Simulation summary

OH/H-terminated Si(100)-(2×1), one OH and one H per dimer, with the OH groups all on one side of the row, etch step (*Si)2(*SiH)Si(OH) + H2O(g) → (*Si)2Si(OH)2 + *SiH2 (H2O breaking the Si-Si dimer bond), 1.18 nm² surface cell | transition-state theory on ωB97M-V//r2SCAN+rVV10 (remark: r2SCAN+rVV10 missed its lab check on barriers) | log10 of the rate of crossing the barrier in s⁻¹ (from the gas at 1 Torr, per free site, 25 °C) -14.3 | log10 of the rate of crossing the barrier in s⁻¹ (from the gas at 1 Torr, per free site, 250 °C) -7.5 | log10 of the rate of crossing the barrier in s⁻¹ (from the gas at 1 Torr, per free site, 600 °C) -3.8 | log10 of the rate constant of crossing the barrier in s⁻¹ (from the adsorbed state, 25 °C) -12.8 | log10 of the rate constant of crossing the barrier in s⁻¹ (from the adsorbed state, 250 °C) -2.2 | log10 of the rate constant of crossing the barrier in s⁻¹ (from the adsorbed state, 600 °C) 3.4
α-cristobalite SiO₂(101) surface with 4.9 single silanol groups/nm², reaction O-SiH2(NEt2)* + NH2 → O-SiH2(NEtCHMe)* + NH3 (hydrogen abstraction by a radical; following O-H* + SiH2(NEt2)2 → O-SiH2(NEt2)* + HNEt2; the grafted Si is bonded to one O of the surface), 1.63 nm² supercell | transition-state theory on HSE06-D3(BJ)//r2SCAN+rVV10 (remark: not checked against measurements; depends by tenths of an eV on whether the radical is hydrogen-bonded; depends on whether the radical takes a hydrogen bond) | log10 of the rate of crossing the barrier in s⁻¹ (from the gas at 1 Torr, per free site, 100 °C) 3.7 | log10 of the rate of crossing the barrier in s⁻¹ (from the gas at 1 Torr, per free site, 200 °C) 3.7 | log10 of the rate of crossing the barrier in s⁻¹ (from the gas at 1 Torr, per free site, 300 °C) 3.7 | log10 of the rate of crossing the barrier in s⁻¹ (from the gas at 1 Torr, per free site, 400 °C) 3.8